Calculated properties

When Mg2FeO4 (Cmmm) is calculated with r²SCAN+U, the square root of the a-axis mean-square displacement of O at 298 K is 0.068 Å, the rms vibrational amplitude of O in the b direction at 298 K is 0.064 Å and the √⟨u_c²⟩ of O at 298 K is 0.064 Å.
When scheelite-type VGdO4 is calculated with r2SCAN meta-GGA, the mean phonon frequency ⟨ω⟩ for Gd atoms is 128 cm-1, the mean phonon frequency ⟨ω⟩ for V atoms is 408 cm-1 and the mean phonon frequency ⟨ω⟩ for O atoms is 434 cm-1.
We ran r²SCAN with spin–orbit coupling on n-type carriers in WTaAgO6 (R3, no. 146) and found that its Seebeck coefficient at 300 K and a carrier concentration of 1e+18 cm⁻³ is -603 μV/K, its Seebeck coefficient at 300 K and a carrier concentration of 1e+19 cm⁻³ is -407 μV/K, its Seebeck coefficient at 300 K and a carrier concentration of 1e+20 cm⁻³ is -230 μV/K and its Seebeck coefficient at 300 K and a carrier concentration of 1e+21 cm⁻³ is -105 μV/K.
When Fe2PdO5 (C2/c) is calculated with r²SCAN+U and HSE06, the highest LO frequency of the IR-active modes is 750 cm-1.